| Crystal | Space group | Functional | Result | measured |
|---|---|---|---|---|
| Bi4SnSe7 | P-3m1, No. 164 | r2SCAN+rVV10 | dE_g/dP -120 meV/GPa; computed band-gap deformation potential dE_g/d ln V 3.98 eV; computed V(∂E_g^dir/∂V) 3.98 eV; bulk modulus 33.1 GPa | - |
| LiInF4 | Pbcn, No. 60 | r2SCAN meta-GGA | dE_g/dP 47.9 meV/GPa; computed band-gap deformation potential dE_g/d ln V -3.47 eV; computed V(∂E_g^dir/∂V) -3.47 eV; bulk modulus 72.5 GPa | - |
| CaCrF5 | C2/c, No. 15 | r2SCAN+U | dE_g/dP 20.8 meV/GPa; computed band-gap deformation potential dE_g/d ln V -1.67 eV; computed V(∂E_g^dir/∂V) -1.67 eV; d ln M/d ln V 0.05; bulk modulus 80.5 GPa | - |
| phenacite (Be2SiO4) | - | r2SCAN meta-GGA | dE_g/dP 30.0 meV/GPa; computed band-gap deformation potential dE_g/d ln V -5.72 eV; computed V(∂E_g^dir/∂V) -5.66 eV; bulk modulus 191 GPa | bulk modulus 212.8 GPa (phenacite, single crystal, 298 K, adiabatic) |